(CH₃)₂NNH₂* dissociation to CH₃N(CH₂)NH₂* and H* on the Mo(110) surface with 2.3 preadsorbed EtCp ligands per nm², A = 1.75 nm² by RPBE//rev-vdW-DF2 (remark: the clean surface's cell may differ in width) -> transition-state destabilization relative to the clean surface, both energies referenced to the gas (positive = less stable) 2.11 eV
amorphous phase of In-Ga-Zn-O with 1:4:1 cation stoichiometry, In atom (bonded to 6 O; 3.63 Å from the defect) at an O vacancy holding one H (charge -1; as H on metal; the missing O was bonded to 1 In and 2 Ga; nearest metals Ga at 1.8 Å, Ga at 2.0 Å, In at 2.5 Å, Zn at 3.3 Å and Ga at 3.4 Å) by r2SCAN meta-GGA (remark: not checked against measurements; a learned potential made the glass; it may ionize in a larger cell; metals trap two of the electrons, and in HSE06 such forms are almost never as stable as charge +1; without the cell's charged background, about 0.2 eV higher per unit of positive charge; with the core hole its sign may differ) -> initial-state chemical shift of the In 1s binding energy from its mean in the defect-free film -0.19 eV, defect-induced initial-state shift in the In 1s binding energy of the same atom -0.09 eV
reaction AlH(CH3)2* → AlH(CH3)* + CH3* on Al-terminated RuAl(100) precovered with 2.5 (EtCp) per nm², A = 1.61 nm² by rev-vdW-DF2 (remark: this method missed its lab check on clean surfaces' barriers; the barrier may be too high, as the path starts above the reactants' lowest state; the layer rearranges into a higher form than its reference, and a lower one may exist; the search may have missed a lower arrangement of the layer; the barrier may be too low, as DFT didn't follow the whole path; the clean surface's cell may differ in width) -> transition-state destabilization relative to the clean surface, both energies referenced to the gas (positive = less stable) 1.67 eV
Ge3≡Ge• dangling bond near the GeO₂/Ge(110) interface, 0.7 Å from interface 2 on the Ge side by HSE06 hybrid DFT (remark: one site in one model; one charge is only metastable; this method failed its lab check on Si and SiC) -> ε(+1/0) − E_VBM, Ge -0.23 eV, EC − Et (+1/0, Ge) 0.90 eV, defect level (+1/0) above EV of a-GeO₂ 3.18 eV, separation between the amorphous GeO₂ conduction-band edge and the +1/0 trap level, EC − Et 2.01 eV
HfSiO₄ (space group #141), Al atom occupying a Si lattice site adjacent to the H interstitial, minimum-energy configuration at every charge state by HSE06 hybrid DFT (remark: the supercell may bias an open shell's anisotropy; not checked against measurements) -> lowest principal value of the elastic dipole tensor for q = +1, EF = E_VBM (positive = expansive) 6.6 eV, intermediate principal component of the defect elastic dipole in charge state +1, Fermi energy at the valence-band maximum, positive for a defect that expands the host 7.6 eV, most positive principal value of the elastic dipole tensor for charge state +1, Fermi level pinned at the VBM (positive for an expansive defect) 14.3 eV
the reaction Al(CH3CH(CH2)CH3)2Cl* → Al(CH3CH(CH2)CH3)2* + Cl* on Al/Cu-terminated η2-CuAl(001) (axes b < c < a) by RPBE//rev-vdW-DF2 (remark: this method puts whole depositions too far uphill) -> reaction energy E_rxn, non-interacting separate adsorbates 0.05 eV
wurtzite Al₀.₇₅Sc₀.₂₅N:Zr with 6.25% cation-site substitution and 2.08% of cation sites vacant for charge compensation, uniform switching path through layered-hexagonal, (0001) film, ε_biax = -2%, one quasirandom Al₃₂Sc₁₂Zr₃N₄₈ cell by DFT-LDA (remark: not checked against measurements) -> activation barrier for ferroelectric switching 277.4 meV per formula unit, energy of the switched state relative to the initial state, with the dopant sites unchanged 9.5 meV per formula unit, ferroelectric polarization Ps along c, half of the total reversal 2P_s 114.2 μC/cm²
Si(OH)₂–NH linkage (Si–N) in the cyclic silicon nitride cluster Si(OH)₂NH(SiH₂NH) cleaved by HF together with H₃O⁺ in aqueous solution, 3 more waters included explicitly, 1 mol dm⁻³ etchant with its components already associated, proceeds associatively by PBE0-D3(BJ)/SMD//B3LYP-D4 (remark: this method missed its lab check) -> reactant-complex free energy at 25 °C, referenced to the free reactants -15.0 kJ/mol
C on Ga's site near the interface of Al2O3 on GaN(0001), 3.3 Å into the GaN from interface 1, the Ga face, (0001), of GaN against Al2O3 by TASK (remark: one site in one model; shallow levels aren't counted; includes a wider rearrangement of the stack) -> most stable defect charge state with the Fermi energy at the valence-band maximum of GaN 4 e, thermodynamically stable charge state at EF = E_CBM in GaN -1 e
Rh(100) with adsorbed CC(O)CHC(O)O by RPBE//rev-vdW-DF2 (remark: the same calculation in rev-vdW-DF2 missed its lab check) -> E_f [CH₄(g)/H₂O(g)/H₂(g) reference] 7.27 eV
NH₃-assisted aqueous hydrolysis of the Si-Si bond of Si(OH)F-Si on a cage edge, in a ten-atom silicon cluster model capped with H mimicking a (100) face, explicit solvation by 3 further H2O, 1 mol dm⁻³ etchant, by an associative mechanism by ωB97M-V/SMD//B3LYP-D4 (remark: this method missed its lab check; the change with temperature is unreliable) -> largest free energy barrier at 80 °C measured from the reactants or any preceding minimum 54.1 kJ/mol, log10 of the reaction rate per bond in 1/s from the Eyring equation at 80 °C with 1 M etchant 4.9
hydroxylated α-Al2O3(0001), with 15.3 bridging OH per nm², ordered monolayer of the aminosilane C10H12F5NSi (O-H* + R-SiMe2(NMe2) → O-SiMe2R* + HNMe2, R = pentafluorophenyl), 3.41 molecules per nm², 2 per cell by rev-vdW-DF2 (remark: includes a rearrangement of the surface) -> average number of bonds formed with the substrate 1 per molecule, avg. bond length, adsorbate Si to substrate O 1.68 Å
ZrN (space group #225), uniaxial deformation normal to the (100) planes, Poisson effect suppressed by r2SCAN meta-GGA (remark: past the first instability in r2SCAN) -> σ_true at 12% tensile strain 32.6 GPa, σ_true at 15% tensile strain 32.7 GPa, σ_true at 18% tensile strain 31.5 GPa
Si dangling bond (backed by one Ge, one O and one Si) with B in place of the Si near the interface of HfO2/SiO2 on Si0.5Ge0.5(001) strained to Si, 0.6 Å inside Si₀.₅Ge₀.₅ from interface 1, the top Si₀.₅Ge₀.₅ (001) surface capped by SiO₂ by HSE06 hybrid DFT (remark: one site in one model; not checked against measurements) -> passivation reaction energy (negative if exothermic) exchanging atoms with α-rhombohedral B and Si (Fermi level at mid-gap of Si0.5Ge0.5) -0.38 eV
reaction H₂* → 2 H* on Al/Sc-terminated Al₃Sc(111) precovered with 8.6 CH₃ per nm², A = 1.16 nm² by rev-vdW-DF2 (remark: not checked against measurements) -> reaction energy E_rxn, non-interacting separate adsorbates -0.53 eV
RhCl₃ + SiH₃N(CH₃)₂ → Rh(N(CH₃)₂)Cl₂ + SiH₃Cl (ligand exchange, gas phase) by PW6B95-D3(BJ)//ωB97X-D3(BJ) (remark: not checked against measurements; a ground state's spin is unsure) -> ΔHr(T = 298 K) -87.0 kJ/mol
otherwise H-covered Ge(110), reaction Ga(C2H5)3(g) → Ga(C2H5)2* + C2H5* (dissociative adsorption) at two bonded surface atoms (bare Ge and bare Ge), 1.36 nm² cell by r2SCAN+rVV10 -> zero-point energy correction to the activation energy from the adsorbed state -0.03 eV, zero-point vibrational contribution to the energy of the activated complex, relative to the separated reactants -0.03 eV, zero-point energy correction to the adsorption energy before reaction 0.00 eV, zero-point energy correction to the reaction energy from the separated reactants to the product 0.03 eV
NiSi₂ (space group #225), fluorite structure, uniaxial tension along [110], all other stress components relaxed by r2SCAN meta-GGA -> tensile modulus at low strain 174 GPa
single Rh-for-Ir substitution 0.6 Å under the terminating Si plane of IrSi(011), crystal axes b, a, c in order of increasing length by rev-vdW-DF2 (remark: this method missed its lab check on pure metals) -> substitution energy of Rh for Ir relative to bulk Rh and bulk Ir -0.37 eV, impurity segregation energy, E(this site) − E(same site type 3.5 Å deep) 0.00 eV
HN(CH3)2 adsorbed on Al-terminated D023-ZrAl3(110) by detailed balance with unit sticking on optB88-vdW//rev-vdW-DF2 (remark: the same calculation in rev-vdW-DF2 missed its lab check on binding energies) -> log10 k_des (s⁻¹) at 200 °C 4.1, log10 k_des (s⁻¹) at 300 °C 6.3, log10 k_des (s⁻¹) at 400 °C 7.7
GaP (F-43m) with Zn on 6.25% of the Ga sites (1.5×10²¹ cm⁻³), periodic array of neutral dopants, at the undoped r2SCAN lattice, no spin-orbit coupling by TASK on r2SCAN geometries (remark: not checked against measurements) -> distance of the Fermi level below the top of the valence band when as many holes are added to the undoped host's rigid bands 0.356 eV, density of states at the Fermi energy for a rigid-band model of the pristine host with equal hole density 6.9e+21 per eV per cm³
Si2N2O (space group Cmc21), Mn on Si's site, net spin 4 μB at charge -1 and 5 μB at charge -2 by DD-r2SCAN -> ΔQ (-1/-2) 2.12 amu^½ Å, maximum displacement of any atom between the q = -1 and q = -2 geometries 0.23 Å
bare WO₃(001) in the monoclinic phase, reaction H2O → OH* + H* (dissociative adsorption), surface supercell of 1.08 nm² by ωB97M-V//r2SCAN+rVV10 (remark: not checked against measurements) -> adsorption energy before reaction, E(adsorbed) − E(separated) -1.17 eV, ΔE_rxn from the separated reactants to the product -0.13 eV, energy of the product at the best site found, relative to the separated reactants -0.30 eV
amorphous phase of In-Ga-Zn-O with 2:1:3 cation stoichiometry, O atom (neighbours Ga at 1.85 Å (which has 4 O), Zn at 2.06 Å (3 O), In at 2.12 Å (5 O), Zn at 2.16 Å (4 O); 2.47 Å from the defect) at an O vacancy (charge 0; the missing O was bonded to 1 Ga and 2 Zn; nearest metals Ga at 1.4 Å, Zn at 1.5 Å, Zn at 2.1 Å, Zn at 3.1 Å and In at 3.5 Å) by HSE06 on r2SCAN geometries (remark: such values missed their lab check; a learned potential made the glass) -> C_Q (e²qQ/h) of ¹⁷O 3.78 MHz, EFG asymmetry parameter η 0.45